Calculated properties

formula  space group  functional  remark  result
Na4AgI5  R-3m, #166  GGA-PBEsol  -  elastic constant C13 15.27 GPa; elastic constant C33 30.01 GPa; elastic constant C44 12.06 GPa; Poisson's ratio (Hill average) 0.303; longitudinal speed of sound in a polycrystal 2.746 km/s; transverse speed of sound in a polycrystal 1.458 km/s
Ti2VFe  P4/mmm, #123  GGA-PBEsol  -  elastic constant C13 124.7 GPa; elastic constant C33 237.7 GPa; elastic constant C44 69.80 GPa; Poisson's ratio (Hill average) 0.329; longitudinal speed of sound in a polycrystal 6.485 km/s; transverse speed of sound in a polycrystal 3.271 km/s
Fe2PtAl3  P4/mmm  GGA-PBEsol  -  elastic constant C13 150.8 GPa; elastic constant C33 316.2 GPa; elastic constant C44 127.2 GPa; largest spin moment on one atom 0.283 μB; Poisson's ratio (Hill average) 0.308
SrRuNiO6  P312, #149  GGA-PBEsol  -  elastic constant C13 65.84 GPa; elastic constant C33 112.8 GPa; elastic constant C44 33.26 GPa; largest spin moment on one atom 0.929 μB; Poisson's ratio (Hill average) 0.368; longitudinal speed of sound in a polycrystal 5.398 km/s
RhCo3  P4/mmm, #123  GGA-PBEsol  -  elastic constant C13 192.7 GPa; elastic constant C33 299.3 GPa; elastic constant C44 166.2 GPa; largest spin moment on one atom 1.682 μB; Poisson's ratio (Hill average) 0.289; longitudinal speed of sound in a polycrystal 6.142 km/s
PdNi5  P-62m  GGA-PBEsol  -  elastic constant C13 153.5 GPa; elastic constant C33 356.9 GPa; elastic constant C44 58.23 GPa; largest spin moment on one atom 0.705 μB; Poisson's ratio (Hill average) 0.349; longitudinal speed of sound in a polycrystal 5.677 km/s
NaLi2CrO4  I-42m  GGA-PBEsol  -  elastic constant C13 49.35 GPa; elastic constant C33 45.60 GPa; elastic constant C44 38.92 GPa; largest spin moment on one atom 0.792 μB; Poisson's ratio (Hill average) 0.302; longitudinal speed of sound in a polycrystal 5.538 km/s
Mn2Co  I4_1/amd, #141  GGA-PBEsol  not the ground state; doubtful  elastic constant C13 132.7 GPa; elastic constant C33 314.3 GPa; elastic constant C44 196.7 GPa; largest spin moment on one atom 1.710 μB; Poisson's ratio (Hill average) 0.206; longitudinal speed of sound in a polycrystal 6.606 km/s
CdZn2STe2  P3m1, #156  GGA-PBEsol  -  elastic constant C13 32.88 GPa; elastic constant C33 94.50 GPa; elastic constant C44 18.20 GPa; Poisson's ratio (Hill average) 0.320; longitudinal speed of sound in a polycrystal 3.886 km/s; transverse speed of sound in a polycrystal 2.000 km/s
TiNi3Al4  I4/mmm, #139  GGA-PBEsol  -  elastic constant C13 122.2 GPa; elastic constant C33 198.3 GPa; elastic constant C44 109.0 GPa; largest spin moment on one atom 0.455 μB; Poisson's ratio (Hill average) 0.274; longitudinal speed of sound in a polycrystal 6.866 km/s
Sr4Sb2O  I4mm  GGA-PBEsol  -  elastic constant C13 26.25 GPa; elastic constant C33 55.27 GPa; elastic constant C44 24.69 GPa; Poisson's ratio (Hill average) 0.236; longitudinal speed of sound in a polycrystal 4.022 km/s; transverse speed of sound in a polycrystal 2.364 km/s
Au2InSn  R3m  GGA-PBEsol  -  elastic constant C13 83.12 GPa; elastic constant C33 94.31 GPa; elastic constant C44 33.02 GPa; Poisson's ratio (Hill average) 0.444
In4Al3N7  I-4m2, #119  GGA-PBEsol  -  elastic constant C13 133.8 GPa; elastic constant C33 214.1 GPa; elastic constant C44 102.4 GPa; Poisson's ratio (Hill average) 0.302; Vickers hardness (empirical estimate) 11.12 GPa
CaAl2Te4  P4/nbm, #125  GGA-PBEsol  -  elastic constant C13 16.35 GPa; elastic constant C33 83.87 GPa; elastic constant C44 19.04 GPa; Poisson's ratio (Hill average) 0.264; longitudinal speed of sound in a polycrystal 3.362 km/s; transverse speed of sound in a polycrystal 1.904 km/s
BaMn2Al9  P6/mmm, #191  GGA-PBEsol  -  elastic constant C13 42.65 GPa; elastic constant C33 113.4 GPa; elastic constant C44 67.01 GPa; largest spin moment on one atom 1.356 μB; Poisson's ratio (Hill average) 0.227
CoAg  P-3m1, #164  GGA-PBEsol  -  elastic constant C13 94.56 GPa; elastic constant C33 247.9 GPa; elastic constant C44 43.05 GPa; largest spin moment on one atom 1.787 μB; Poisson's ratio (Hill average) 0.339
CsKZn2As2  P-3m1  GGA-PBEsol  -  elastic constant C13 9.13 GPa; elastic constant C33 47.16 GPa; elastic constant C44 15.02 GPa; Poisson's ratio (Hill average) 0.220; longitudinal speed of sound in a polycrystal 3.817 km/s; transverse speed of sound in a polycrystal 2.288 km/s
PtPdNi2  R-3m, #166  GGA-PBEsol  -  elastic constant C13 146.4 GPa; elastic constant C33 366.8 GPa; elastic constant C44 50.79 GPa; largest spin moment on one atom 0.740 μB; Poisson's ratio (Hill average) 0.348; longitudinal speed of sound in a polycrystal 5.000 km/s
Hf2PtNiSi2  R3m, #160  GGA-PBEsol  -  elastic constant C13 110.6 GPa; elastic constant C33 288.7 GPa; elastic constant C44 76.70 GPa; Poisson's ratio (Hill average) 0.300; longitudinal speed of sound in a polycrystal 5.018 km/s; transverse speed of sound in a polycrystal 2.683 km/s
La2IrPd  P4/mmm  GGA-PBEsol  -  elastic constant C13 72.29 GPa; elastic constant C33 129.9 GPa; elastic constant C44 15.70 GPa; Poisson's ratio (Hill average) 0.401; longitudinal speed of sound in a polycrystal 3.368 km/s; transverse speed of sound in a polycrystal 1.369 km/s
Fe2NiGa  P4/mmm, #123  GGA-PBEsol  -  elastic constant C13 147.3 GPa; elastic constant C33 286.3 GPa; elastic constant C44 104.1 GPa; largest spin moment on one atom 2.350 μB; Poisson's ratio (Hill average) 0.368
TiPtAu  I4mm, #107  GGA-PBEsol  -  elastic constant C13 151.0 GPa; elastic constant C33 309.2 GPa; elastic constant C44 86.36 GPa; Poisson's ratio (Hill average) 0.364
CoNi2  I4_1/amd, #141  GGA-PBEsol  -  elastic constant C13 189.1 GPa; elastic constant C33 330.6 GPa; elastic constant C44 163.0 GPa; largest spin moment on one atom 1.720 μB; Poisson's ratio (Hill average) 0.284; longitudinal speed of sound in a polycrystal 6.450 km/s
TaRhNiCu  I-4m2, #119  GGA-PBEsol  -  elastic constant C13 207.1 GPa; elastic constant C33 346.4 GPa; elastic constant C44 119.6 GPa; Poisson's ratio (Hill average) 0.334; longitudinal speed of sound in a polycrystal 5.312 km/s; transverse speed of sound in a polycrystal 2.654 km/s
BaMgAgGa  R3m  GGA-PBEsol  -  elastic constant C13 19.39 GPa; elastic constant C33 47.59 GPa; elastic constant C44 7.14 GPa; Poisson's ratio (Hill average) 0.326; longitudinal speed of sound in a polycrystal 3.282 km/s; transverse speed of sound in a polycrystal 1.668 km/s
AgCuAl2S4  I-42m, #121  GGA-PBEsol  -  elastic constant C13 70.99 GPa; elastic constant C33 104.8 GPa; elastic constant C44 35.10 GPa; Poisson's ratio (Hill average) 0.354; longitudinal speed of sound in a polycrystal 5.616 km/s; transverse speed of sound in a polycrystal 2.667 km/s
Ru5Co7  P-6m2, #187  GGA-PBEsol  doubtful  elastic constant C13 148.1 GPa; elastic constant C33 490.0 GPa; elastic constant C44 124.3 GPa; largest spin moment on one atom 1.684 μB; Poisson's ratio (Hill average) 0.275
Sc5Co4Ga  P4/mmm  GGA-PBEsol  -  elastic constant C13 85.57 GPa; elastic constant C33 172.2 GPa; elastic constant C44 58.49 GPa; largest spin moment on one atom 0.404 μB; Poisson's ratio (Hill average) 0.294; longitudinal speed of sound in a polycrystal 5.705 km/s
Fe5Co3PtNi  P4mm, #99  GGA-PBEsol  -  elastic constant C13 207.8 GPa; elastic constant C33 260.2 GPa; elastic constant C44 138.7 GPa; largest spin moment on one atom 2.848 μB; Poisson's ratio (Hill average) 0.340; longitudinal speed of sound in a polycrystal 5.611 km/s
Sc2AsSe  R-3m, #166  GGA-PBEsol  -  elastic constant C13 61.94 GPa; elastic constant C33 140.7 GPa; elastic constant C44 74.34 GPa; Poisson's ratio (Hill average) 0.238; longitudinal speed of sound in a polycrystal 5.691 km/s; transverse speed of sound in a polycrystal 3.337 km/s
ScAuAg  I4mm, #107  GGA-PBEsol  -  elastic constant C13 86.31 GPa; elastic constant C33 217.5 GPa; elastic constant C44 59.65 GPa; Poisson's ratio (Hill average) 0.325
Pb5SSe2Te2  C2/m, #12  GGA-PBEsol  doubtful: it relaxed to a cell whose proportions differ from the given one's by over 8%  elastic constant C13 39.67 GPa; elastic constant C33 71.80 GPa; elastic constant C44 46.90 GPa; Poisson's ratio (Hill average) 0.261; longitudinal speed of sound in a polycrystal 3.290 km/s; transverse speed of sound in a polycrystal 1.872 km/s